Computed values

compound	symmetry	theory	relative change in cell parameter a (%) for a relative volume change of 1%	per cent change in b-axis length for a unit-cell volume change of 1 per cent	axial strain ε_c (%) at a volume strain of 1%
lanthanum monosilicide (LaSi)	Cmcm	r2SCAN	0.29	0.50	0.21